At the r2SCAN+SOC level, NbCo2Zn (space group Fm-3m) (-1.2% biaxial strain in the (001) plane) shows a density of states within about 0.2 eV of the Fermi level of 0.469 states/eV per atom, a largest spin moment on one atom of 0.770 μB and a largest orbital moment on one atom, in size of 0.013 μB.
According to r2SCAN, LuScB2O6 (space group R-3, no. 148) ([0001] axis strained uniaxially by -1%) has a lowest optical phonon at the zone centre (negative if imaginary) of 133.3 cm⁻¹.
According to LDA, CaLaZn4 (space group F-43m, no. 216) has a volume of 19 Å³/atom.
At the MACE-MPA-0 (machine-learned potential) level, Fe2InB2 (space group Cmmm) (on the lattice of Fe2AlB2) (remark: without LO-TO splitting) shows a highest zone-center phonon of 1067 cm-1.